Within DFT (r2SCAN), A15 V3Ir is found to have a density of states within about 0.2 eV of the Fermi level of 0.511 states/eV per atom.
CaLa2Te3 (space group P-3m1) (+1.8% shear strain between [0001] and [1-100]) was studied in r2SCAN+SOC, where its density of states within about 0.2 eV of the Fermi level equals 0.451 states/eV per atom, its energy relative to the unstrained cell equals 1.406 meV/atom and its shear stress equals 0.744 GPa.
SnGe3C2 (space group P3m1) (at 2.5 GPa) was studied in hybrid DFT (HSE06), where its density of states within about 0.2 eV of the Fermi level equals 0.115 states/eV per atom.
Within DFT (r2SCAN), CaLa2Ir (space group R3m) is found to have a density of states within about 0.2 eV of the Fermi level of 0.981 states/eV per atom and a mean Fermi velocity of 3.188 10⁵ m/s.